[harmonic transition-state theory on RPBE//rev-vdW-DF2] *CHF3 → *CF3 + *H over Rh(111) (remark: the reactant is unbound in this method, so this means little): log10 of the forward rate coefficient in s⁻¹ at 200 °C = 0.2, log10 of the forward rate coefficient in s⁻¹ at 300 °C = 2.3, log10 of the forward rate coefficient in s⁻¹ at 400 °C = 3.8
[harmonic transition-state theory on rev-vdW-DF2] the reaction H2* → 2 H* on Mo(110) precovered with 3.6 Br per nm², 1.12 nm² cell (remark: this method missed its lab check on clean surfaces' barriers): log10 of the forward rate coefficient in s⁻¹ at 200 °C = 13.0, log10 of the forward rate coefficient in s⁻¹ at 300 °C = 13.0, log10 of the forward rate coefficient in s⁻¹ at 400 °C = 13.0, log10 of the reverse reaction rate per site in s⁻¹ at unit coverages and 300 °C = 4.9, log10 of the reactive uptake coefficient at 300 °C, excluding site blocking by the layer = 0.0
[harmonic transition-state theory on r2SCAN+rVV10//rev-vdW-DF2] reaction cyclo[C(CH3)(NCH3)N(CH3)Si]* → SiN(C(CH3)(NCH3))(CH3)* on Ir(111) (remark: the same calculation in rev-vdW-DF2 missed its lab check on barriers): log10 of the forward rate coefficient in s⁻¹ at 200 °C = 7.0, log10 of the forward rate coefficient in s⁻¹ at 300 °C = 8.0, log10 of the forward rate coefficient in s⁻¹ at 400 °C = 8.7, 300 °C reverse rate constant, log10(k/s⁻¹) = 6.2
[harmonic transition-state theory on optB88-vdW//rev-vdW-DF2] AlH2Cl* dissociation to AlH2* + Cl* on the RhAl(110) surface exposing both Al and Rh (remark: the same calculation in rev-vdW-DF2 missed its lab check on barriers): log10 of the forward rate coefficient in s⁻¹ at 200 °C = 5.9, log10 of the forward rate coefficient in s⁻¹ at 300 °C = 7.0, log10 of the forward rate coefficient in s⁻¹ at 400 °C = 7.8, log10 of the reverse reaction rate per site in s⁻¹ at unit coverages and 300 °C = 12.3, log10 of the reaction probability per incident gas molecule at 300 °C = 0.0
[harmonic transition-state theory on optB88-vdW//rev-vdW-DF2] dissociation of SiH3OC(CH3)(CHC(CH3)(O))* into acac* and SiH3* on Si-terminated PtSi(011) (b < a < c setting), acac: acetylacetonate (remark: the same calculation in rev-vdW-DF2 missed its lab check on barriers; a lower, chelated state may have been missed; the saddle is mainly another motion than the bond's breaking): log10 of the forward rate coefficient in s⁻¹ at 200 °C = 1.0, log10 of the forward rate coefficient in s⁻¹ at 300 °C = 3.1, log10 of the forward rate coefficient in s⁻¹ at 400 °C = 4.6
[harmonic transition-state theory on r2SCAN+rVV10//rev-vdW-DF2] Co(PF3)4* → Co(PF3)3* + PF3* on Al/Co-terminated CoAl(110) (remark: the same calculation in rev-vdW-DF2 missed its lab check on barriers; the energy of spin polarization is rev-vdW-DF2's; the slab's lower magnetic state isn't used): log10 of the forward rate coefficient in s⁻¹ at 200 °C = 9.3, log10 of the forward rate coefficient in s⁻¹ at 300 °C = 10.0, log10 of the forward rate coefficient in s⁻¹ at 400 °C = 10.5, log10 of the reverse reaction rate per site in s⁻¹ at unit coverages and 300 °C = -4.4
[harmonic transition-state theory on rev-vdW-DF2] *CH3CHOH → *CH2CHOH + *H over Ni(111) (remark: this method missed its lab check on barriers): log10 of the forward rate coefficient in s⁻¹ at 200 °C = 9.4, log10 of the forward rate coefficient in s⁻¹ at 300 °C = 10.0, log10 of the forward rate coefficient in s⁻¹ at 400 °C = 10.5, log10 of the reverse reaction rate per site in s⁻¹ at unit coverages and 300 °C = 6.3
[harmonic transition-state theory on RPBE//rev-vdW-DF2] cleavage of surface-bound SiI into iodine and silicon adatoms on the Si-terminated (111) face of TiSi2 in the C54 structure (remark: the saddle is mainly another motion than the bond's breaking): log10 of the forward rate coefficient in s⁻¹ at 200 °C = 8.1, log10 of the forward rate coefficient in s⁻¹ at 300 °C = 8.9, log10 of the forward rate coefficient in s⁻¹ at 400 °C = 9.4
[harmonic transition-state theory on r2SCAN+rVV10//rev-vdW-DF2] reaction TiCpCl3* → TiCl3* + (Cp)* on Al-terminated Al3Ti(110) (remark: the same calculation in rev-vdW-DF2 missed its lab check on barriers; may include the slab's own magnetism; only an estimate, as no saddle converged): log10 of the forward rate coefficient in s⁻¹ at 200 °C = 4.3, log10 of the forward rate coefficient in s⁻¹ at 300 °C = 5.6, log10 of the forward rate coefficient in s⁻¹ at 400 °C = 6.6, log10 of the reverse reaction rate per site in s⁻¹ at unit coverages and 300 °C = 3.2, log10 of the reaction probability per incident gas molecule at 300 °C = -1.8
[harmonic transition-state theory on rev-vdW-DF2] CN* -> C* + N* on Si-terminated Mo3Si(110) (remark: this method missed its lab check on barriers; the barrier may be too low, as DFT didn't follow the whole path): log10 of the forward rate coefficient in s⁻¹ at 200 °C = 1.2, log10 of the forward rate coefficient in s⁻¹ at 300 °C = 3.3, log10 of the forward rate coefficient in s⁻¹ at 400 °C = 4.7, log10 of the reverse reaction rate per site in s⁻¹ at unit coverages and 300 °C = 6.5
[harmonic transition-state theory on RPBE//rev-vdW-DF2] *BH2N(C(CH3)(NCH3))(CH3) → *BHN(C(CH3)(NCH3))(CH3) + *H over Cu(111) (remark: the reactant is unbound in this method, so this means little): log10 of the forward rate coefficient in s⁻¹ at 200 °C = 8.0, log10 of the forward rate coefficient in s⁻¹ at 300 °C = 8.9, log10 of the forward rate coefficient in s⁻¹ at 400 °C = 9.6
[harmonic transition-state theory on r2SCAN+rVV10//rev-vdW-DF2] the reaction AlH(iPr-amd)* → AlH* + iPr-amd* on Al/Ni-terminated NiAl(110), iPr-amd: N,N'-diisopropylacetamidinate (remark: the same calculation in rev-vdW-DF2 missed its lab check on barriers; the saddle has no imaginary mode on a rigid slab): log10 of the forward rate coefficient in s⁻¹ at 200 °C = -10.8, log10 of the forward rate coefficient in s⁻¹ at 300 °C = -7.0, log10 of the forward rate coefficient in s⁻¹ at 400 °C = -4.3, log10 of the reverse reaction rate per site in s⁻¹ at unit coverages and 300 °C = 2.8